Simulation summary

1. AuF6Sr (P-1, triclinic): r2SCAN energy above hull 26 meV/atom, cohesive energy 3.59 eV/atom, density 6.24 g/cm³, formation energy with spin-orbit coupling -2.299 eV/atom